Calculations on an Os_Se^{0} center in pyrite-type osmium diselenide (24-atom cell, Os-rich) with DFT-PBEsol yield a formation energy of 3.38 eV.

With DFT-PBEsol, we obtain for a Cd_Al center (site 2 of 3) in ordered In0.5Al1.5O3 (R3) (1 in 12) a M_tot per cell of 1 μ_B and a maximum site-projected spin moment of 0.090 μ_B.

With DFT (r2SCAN), we obtain for the (010) face of Na2PbO2 (sodium plumbite) (P2_12_12_1) (13.5 Å film) (remark: doubtful: it includes the strain energy of another functional's geometry) a surface formation energy of 0.79 J/m^2.

Calculations on an O_i^{0} center in rhombohedral graphite (carbon) (R-3m) (32-atom cell) with PBE0 yield a calculated E_LUMO − E_HOMO of 1.399 eV.